DFT results

CaTi2S4 [P2/m]
functional: r2SCAN meta-GGA
near-Fermi-level density of states (DOS, window half-width ≈ 0.4 eV): 0.541 states/eV per atom

IrCoSi₂ [Pmn2₁, #31]
functional: DFT-LDA
near-Fermi-level density of states (DOS, window half-width ≈ 0.4 eV): 0.432 states/eV per atom
energy of mixing ΔE_mix (reference states: IrSi and CoSi, both in space group Pnma): 22.07 meV/atom